Simulation summary

formula, space group, theory, result
ZnPd3Ca2As4, P-4m2, r2SCAN, "electrons per atom (filled shells, Pd 4d) 9.3; band centre from the Fermi level (filled shells, Pd 4d) -3.56 eV; electrons per atom (filled shells, Zn 3d) 10; band centre from the Fermi level (filled shells, Zn 3d) -7.82 eV; electrons per atom (filled shells, As 4s) 1.7; band centre from the Fermi level (filled shells, As 4s) -11.40 eV"
C7H11NO8Sr, P-1, r2SCAN+rVV10, "electrons per atom (filled shells, H 1s) 0.5; band centre from the valence band top (filled shells, H 1s) -5.96 eV"
BiSc2Yb, Cmcm, r2SCAN+rVV10, "electrons per atom (filled shells, Yb 5d) 1.7; electrons per atom (filled shells, Yb 4f) 13.8; band centre from the Fermi level (filled shells, Yb 4f) -0.26 eV; electrons per atom (filled shells, Sc 3d) 1.8; band centre from the Fermi level (filled shells, Sc 3d) -1.06 eV; electrons per atom (filled shells, Bi 6s) 1.5"
SnZrNi2, Fm-3m, r2SCAN, "electrons per atom (filled shells, Sn 5p) 3.2; band centre from the Fermi level (filled shells, Sn 5p) -3.94 eV"
NbTaCS2, P3m1, r2SCAN+rVV10, "electrons per atom (filled shells, Ta 5d) 3.7; electrons per atom (filled shells, Nb 4d) 4.0; electrons per atom (filled shells, C 2p) 3.3; band centre from the Fermi level (filled shells, C 2p) -4.83 eV; electrons per atom (filled shells, S 3p) 4.4; band centre from the Fermi level (filled shells, S 3p) -3.52 eV"
Al2PdYb, Cmcm, r2SCAN, "electrons per atom (filled shells, Al 3p) 2.1; band centre from the Fermi level (filled shells, Al 3p) -2.87 eV"
ordered Hf2CSe0.5S0.5, P-6m2, r2SCAN, "electrons per atom (filled shells, Hf 5d) 3.0; electrons per atom (filled shells, C 2p) 3.4; band centre from the Fermi level (filled shells, C 2p) -4.11 eV; electrons per atom (filled shells, Se 4p) 4.5; band centre from the Fermi level (filled shells, Se 4p) -5.18 eV; electrons per atom (filled shells, S 3p) 4.6"
W3NbTe6Se2, Pmm2, r2SCAN+rVV10, "electrons per atom (filled shells, Nb 4d) 4.3; band centre from the Fermi level (filled shells, Nb 4d) -2.24 eV; electrons per atom (filled shells, W 5d) 5.1; band centre from the Fermi level (filled shells, W 5d) -2.42 eV; electrons per atom (filled shells, Te 5s) 1.8; band centre from the Fermi level (filled shells, Te 5s) -11.17 eV"
TiMnPt6, P63/mmc, r2SCAN, "electrons per atom (filled shells, Ti 3d) 2.8; band centre from the Fermi level (filled shells, Ti 3d) -2.73 eV; electrons per atom (filled shells, Mn 3d) 5.5; band centre from the Fermi level (filled shells, Mn 3d) -2.75 eV; electrons per atom (filled shells, Pt 5d) 9.0; band centre from the Fermi level (filled shells, Pt 5d) -3.59 eV"
Ba2SbTeSe5, Cmc2_1, r2SCAN+rVV10, "electrons per atom (filled shells, Ba 5p) 6.0; band centre from the Fermi level (filled shells, Ba 5p) -13.37 eV; electrons per atom (filled shells, Sb 5s) 1.7; band centre from the Fermi level (filled shells, Sb 5s) -9.61 eV; electrons per atom (filled shells, Sb 5p) 2.6; electrons per atom (filled shells, Te 5s) 1.9"
In6MgSr, Amm2, r2SCAN, "electrons per atom (filled shells, In 5s) 1.3; band centre from the Fermi level (filled shells, In 5s) -5.03 eV; electrons per atom (filled shells, In 5p) 2.1; band centre from the Fermi level (filled shells, In 5p) -2.70 eV"
Bi3La2Sr4O2, I4/mmm, r2SCAN+rVV10, "electrons per atom (filled shells, La 5d) 1.8; band centre from the Fermi level (filled shells, La 5d) -3.06 eV; electrons per atom (filled shells, La 4f) 0.2; band centre from the Fermi level (filled shells, La 4f) -2.95 eV; electrons per atom (filled shells, Bi 6s) 1.7; band centre from the Fermi level (filled shells, Bi 6s) -11.25 eV"
NiCu5Zn2, P4/mmm, r2SCAN, "electrons per atom (filled shells, Ni 3d) 9.0; band centre from the Fermi level (filled shells, Ni 3d) -1.53 eV; electrons per atom (filled shells, Cu 3d) 9.8; band centre from the Fermi level (filled shells, Cu 3d) -3.24 eV; electrons per atom (filled shells, Zn 3d) 10; band centre from the Fermi level (filled shells, Zn 3d) -7.67 eV"
AuCuRhSc, Pmmm, r2SCAN, "electrons per atom (filled shells, Au 5d) 9.6; band centre from the Fermi level (filled shells, Au 5d) -5.65 eV"
PtMgF6, C2/m, r2SCAN+rVV10, "electrons per atom (filled shells, Pt 5d) 7.3; band centre from the valence band top (filled shells, Pt 5d) -3.24 eV; electrons per atom (filled shells, F 2p) 5.6; band centre from the valence band top (filled shells, F 2p) -3.59 eV"
AuCa6Sr2, Fm-3m, r2SCAN, "electrons per atom (filled shells, Au 5d) 9.8; band centre from the Fermi level (filled shells, Au 5d) -5.10 eV"